crystal & symmetry & theory & ΔH$_f$ [eV/atom] \\
\hline
tetragonal AcSSb & P4/nmm, tetragonal & r²SCAN & -1.85 \\
orthorhombic CrPTi & Pnma, orthorhombic & r²SCAN & -0.94 \\